aluminum (Al) (Fm-3m), substitutional-interstitial Mo-O pair (Mo on the Al site), 3.44 Å pair in a 108-site cell, 2 host atoms common to both first shells, O–Al coordination number 4 by RPBE on rescaled r2SCAN geometries (remark: not checked against measurements; takes r2SCAN's k-mesh correction, which is too large for this functional; may not be converged with the k-mesh) => E_bind (> 0 attractive, < 0 repulsive) 0.028 eV
fluorine substituting for oxygen in amorphous indium gallium zinc oxide (In:Ga:Zn = 2:3:1), on O site, pre-defect bond distances to Ga/In/In = 1.83/2.01/2.33 Å, EC − EF = 0, w.r.t. ½F2 and ½O2 by HISS (remark: a learned potential made the glass; not checked against measurements; one site in one model) => E_f (q = +1) -0.24 eV
rhombohedral LAO, point defect C_{Al}, at the chemical-potential limit giving the lowest formation energy, Δμ(C) = 0 eV, Δμ(Al) = -4.65 eV (elemental references) by r2SCAN with HSE06 band edges (remark: not checked against measurements) => formation energy E_f of the defect with charge +1 for a Fermi level at the top of the valence band 1.07 eV, formation energy E_f of the defect with charge 0 for a Fermi level at the top of the valence band 5.01 eV, formation energy E_f of the defect with charge -1 for a Fermi level at the top of the valence band 9.41 eV, E_form (EF at midgap) 3.73 eV
bixbyite scandia, point defect C_{i}, under the most favourable growth conditions for the dopant, Δμ_C = 0 eV relative to the elemental phase by r2SCAN with HSE06 band edges (remark: a lower state may be missing; an unsure finite-size correction; not checked against measurements) => formation energy E_f of the defect with charge +4 for a Fermi level at the top of the valence band -5.72 eV
CH3C(CH)O adsorbed on the Ni (111) facet by optB88-vdW//rev-vdW-DF2 (remark: the same calculation in rev-vdW-DF2 missed its lab check) => ΔEf (vs. CH4(g), H2O(g), H2(g)) 2.63 eV
α-gallium(III) oxide, vacancy on the O sublattice, neutral charge state by DFT (PBEsol) (remark: a lower structure may have been missed; this charge state may not be the stable one) => shortest vacancy–Ga distance 1.62 Å, d(vacancy–Ga) for the 2nd nearest Ga 1.67 Å, distance from the vacancy site to the 3rd–4th closest Ga atoms 2.19 Å
α-aluminum oxide (R-3c), point defect Hf_{Al}, defect charge of +1 by r2SCAN meta-GGA => Hf self-force constant along the softest principal axis 28.1 eV/Å², intermediate principal on-site spring constant k_mid of hafnium 36.4 eV/Å², Hf self-force constant along the stiffest principal axis 36.4 eV/Å²
gas-phase formation of Sn(SiH3)(CH3)3 and CH4 from Sn(CH3)4 and SiH4 by silylation by PBE0-D3(BJ)//ωB97X-D3(BJ) (remark: not checked against measurements) => 298 K activation enthalpy for the singlet channel measured from the separated-reactant asymptote 246.2 kJ mol⁻¹
SiO2 on Si(110), Si atom (bonded to 3 O at 1.61 to 1.64 Å and 1 Si at 2.31 Å; 1.5 Å from the defect's centre; 2.1 Å into the amorphous SiO2 from the interface) at an O vacancy (charge 0; 2.5 Å into the amorphous SiO2 from the interface) in a stack by HSE06 ΔSCF (remark: atoms' shifts narrowly missed their lab check; one small model of the interface; the frozen core made Si's shifts 12% too large in test molecules; includes this model's interface dipole) => Si 2p binding energy minus its mean over interior atoms of the silicon without the defect 2.55 eV
LaNi2In (Pmma), r2SCAN cell and atomic positions, with c > a > b by r2SCAN + spin-orbit coupling + Boltzmann transport with a constant relaxation time (remark: the same calculation in r2SCAN missed its lab check on Hall coefficients for a constant mean free path) => 295 K ordinary Hall coeff. (low field, B along a, − for electrons, + for holes) 2.07 ×10⁻¹⁰ m³/C, weak-field ordinary Hall coefficient at 295 K with the magnetic field along the b axis -6.17 ×10⁻¹⁰ m³/C, low-field ordinary RH (295 K, H ∥ c) -0.054 ×10⁻¹⁰ m³/C, orientation-averaged normal Hall coefficient at 295 K (low field, negative for n-type conduction) -1.38 ×10⁻¹⁰ m³/C
Mo(100) surface carrying 15.2 adsorbed chlorine atoms per nm², with no termination before adsorption, reaction Cl(g) → Cl(surface), in-plane supercell area: 0.79 nm2 by RPBE//r2SCAN+rVV10 (remark: r2SCAN+rVV10 missed its lab check; a rebuilt layer, which a real surface needn't reach; r2SCAN+rVV10's magnetism here may be an artefact) => average reaction energy from zero to this coverage -3.01 eV
amorphous InGaZnO4 (cooled at 270 K/ps), In atom (neighbours O at 2.09, 2.11, 2.18, 2.20 and 2.31 Å; nearest metal Ga at 2.86 Å; 2.78 Å from the defect) at an O vacancy (charge +1; the missing O was bonded to 2 In, 1 Ga and 1 Zn; nearest metals In at 1.9 Å, Zn at 2.3 Å, In at 2.8 Å, Ga at 3.3 Å and Ga at 3.4 Å) by HSE06 on r2SCAN geometries (remark: a learned potential made the glass; it may ionize in a larger cell; this form is never the stable one in HSE06) => s-orbital spin population in the atom's PAW sphere 0.004 electrons, p contribution to the atom's net spin in its projector augmented-wave (PAW) sphere 0.000 electrons, net spin of d character in the atom's projector augmented-wave sphere 0.000 electrons
gas-phase ion-pair formation e⁻ + MnCp(OH) → MnCp⁺ + OH⁻ + e⁻ by PBE0-D3(BJ)//ωB97X-D3(BJ) (remark: not checked against measurements) => thermodynamic energy threshold E_thr at 0 K 9.17 eV
F_i in a-In-Ga-Zn-O (In:Ga:Zn = 3:1:1), site where it relaxes to a fluoride ion in charge state -1, d(F–In) = 2.17, 2.21 Å, d(F–Ga) = 2.18 Å, EF = E_CBM, μ_F = ½E(F2) by DD-PBE0 (remark: a learned potential made the glass; not checked against measurements; one site in one model) => E_f (q = -1) -3.10 eV
Σ5 (001) twist grain boundary in CsCl-type IrAl by r2SCAN + Landauer transport (remark: this method missed its lab check on pure metals' clean boundaries; a lower structure may exist; may not be converged) => area-specific resistance 14.7 fΩ m², mean electron reflection probability 82.7 %, Landauer conductance per unit cross-sectional area 0.05629 ×10¹⁵ S/m²
clean (110) facet of W, reaction HfI4 → HfI4* (between the inhibitors) at a full inhibitor layer of bis(dimethylamino)dimethylsilane (bound by SiMe2(NMe2)2 → SiC4H12N* + C2H6N*; 1.3 per nm²), 1.48 nm² periodic slab, gas held at 10 Pa by transition-state theory on rev-vdW-DF2//r2SCAN+rVV10 (remark: not checked against measurements; from a constrained structure, not a true saddle; the inhibitors move aside, over an unknown barrier; the top may be a constrained point on the way into the layer; with estimated vibrations) => log10 of the net rate per site in s⁻¹ at 150 °C, for this reaction in the absence of competing ones -11.3, log10 of the net rate per site in s⁻¹ at 250 °C, for this reaction in the absence of competing ones -9.3, log10 of the net rate per site in s⁻¹ at 350 °C, for this reaction in the absence of competing ones -7.9